Calculated properties

Lu2Te5O13 (P-1, #2)
functional: r2SCAN+rVV10
in-plane conduction-band effective mass: 1.4 mₑ
m*_DOS (electrons): 1.2 mₑ
effective density of states in the conduction band at 300 K: 3.5e+19 cm^-3
ΔE to next CB: 0.20 eV
hole eff. mass: 2.3 mₑ
hole mass mh along the layers: 2.8 mₑ

C12H20CuN12Na2O18 (P-1, #2)
functional: r2SCAN+rVV10
in-plane conduction-band effective mass: 45 mₑ
m*_DOS (electrons): 9.4 mₑ
effective density of states in the conduction band at 300 K: 7.3e+20 cm^-3
ΔE to next CB (same spin): 1.91 eV
spin splitting between the conduction band edges: 1.92 eV
valence-band density-of-states effective mass: 9.7 mₑ

C8H6Cl2Cu2N4 (P21/c)
functional: r2SCAN+rVV10
in-plane conduction-band effective mass: 3.4 mₑ
m*_DOS (electrons): 5.6 mₑ
effective density of states in the conduction band at 300 K: 3.4e+20 cm^-3
ΔE to next CB: 0.00 eV
hole eff. mass: 14 mₑ
hole mass mh along the layers: 11 mₑ

PuTeBr (Cmcm, #63)
functional: r2SCAN+rVV10
in-plane conduction-band effective mass: 4.0 mₑ
m*_DOS (electrons): 9.6 mₑ
effective density of states in the conduction band at 300 K: 7.5e+20 cm^-3
ΔE to next CB (same spin): 0.00 eV
hole eff. mass: 0.74 mₑ
hole mass mh along the layers: 0.49 mₑ

LiUI4 (C2/m, #12)
functional: r2SCAN+rVV10
in-plane conduction-band effective mass: 0.92 mₑ
m*_DOS (electrons): 1.4 mₑ
effective density of states in the conduction band at 300 K: 4.2e+19 cm^-3
ΔE to next CB (same spin): 0.54 eV
valence-band density-of-states effective mass: 20 mₑ
VB effective density of states at 300 K: 2.3e+21 cm^-3

Bi3InSe6 (P21/m)
functional: r2SCAN+rVV10
in-plane conduction-band effective mass: 0.28 mₑ
m*_DOS (electrons): 0.34 mₑ
effective density of states in the conduction band at 300 K: 4.9e+18 cm^-3
ΔE to next CB: 0.29 eV
hole eff. mass: 0.90 mₑ
hole mass mh along the layers: 0.96 mₑ

MgSc2I6 (C2/m)
functional: r2SCAN+rVV10
in-plane conduction-band effective mass: 1.2 mₑ
m*_DOS (electrons): 6.1 mₑ
effective density of states in the conduction band at 300 K: 3.8e+20 cm^-3
ΔE to next CB (same spin): 0.18 eV
hole eff. mass: 2.6 mₑ
hole mass mh along the layers: 3.0 mₑ

C8H6Br2Cu2N4 (P21/c, #14)
functional: r2SCAN+rVV10
in-plane conduction-band effective mass: 4.2 mₑ
m*_DOS (electrons): 6.5 mₑ
effective density of states in the conduction band at 300 K: 4.2e+20 cm^-3
ΔE to next CB: 0.00 eV
hole eff. mass: 17 mₑ
hole mass mh along the layers: 14 mₑ

BiCrCl6 (C2, #5)
functional: r2SCAN+U+rVV10
in-plane conduction-band effective mass: 12 mₑ
m*_DOS (electrons): 9.0 mₑ
effective density of states in the conduction band at 300 K: 6.8e+20 cm^-3
ΔE to next CB (same spin): 0.01 eV
hole eff. mass: 6.4 mₑ
hole mass mh along the layers: 7.2 mₑ

ZnSb2O3Cl2 (Pnma, #62)
functional: r2SCAN+rVV10
in-plane conduction-band effective mass: 1.1 mₑ
m*_DOS (electrons): 2.0 mₑ
effective density of states in the conduction band at 300 K: 7e+19 cm^-3
ΔE to next CB: 0.00 eV
hole eff. mass: 3.9 mₑ
hole mass mh along the layers: 8.6 mₑ

C14H12F2MnO6 (P21/c, #14)
functional: r2SCAN+rVV10
in-plane conduction-band effective mass: 2.4 mₑ
m*_DOS (electrons): 2.6 mₑ
effective density of states in the conduction band at 300 K: 1e+20 cm^-3
ΔE to next CB (same spin): 0.00 eV
hole eff. mass: 31 mₑ
hole mass mh along the layers: 21 mₑ

TiV2Cl6 (C2/m, #12)
functional: r2SCAN+U+rVV10
in-plane conduction-band effective mass: 23 mₑ
m*_DOS (electrons): 14 mₑ
effective density of states in the conduction band at 300 K: 1.3e+21 cm^-3
ΔE to next CB (same spin): 0.39 eV
hole eff. mass: 19 mₑ
hole mass mh along the layers: 13 mₑ